First-principles data

According to rev-vdW-DF2, hexafluoroacetylacetone (enol) adsorbed on Ru(0001), with a full layer of H in fcc hollows (coverage 0.99 × 10¹⁴ cm⁻², molecular state) (remark: not checked against measurements) has an adsorption energy, defined as E(adsorbate/surface) − E(surface) − E(free adsorbate) of -0.52 eV.
At the DD-PBE0 on HSE06 geometries level, P_Si-Ge_Si in alpha-quartz silica (space group P3_221, no. 154) (charge 0, spin 1/2, about C1 symmetry, nucleus: O with 1 Si at 1.61 Å and 1 Ge at 1.83 Å, 1.83 Å from the atom with the most spin) (remark: this charge is never the stable one; the sign means little, as η is near 1) shows a nuclear quadrupole coupling constant of ¹⁷O of -4.45 MHz.